Calculated properties

Task: estimate the r²SCAN+rVV10 result for a free-standing (010) slab of polar orthorhombic (Pca21) Hf0.5Zr0.5O2 with 8 cation layers (P_s along c, interleaved Hf and Zr atomic layers, double-sided H2O adsorption, 2 per side per 27 Å² cell) (remark: not checked against measurements; sensitive to the arrangement of H).
Answer: ionisation energy change ΔIE from the bare film (bulk band-edge reference, two-face average) -0.48 eV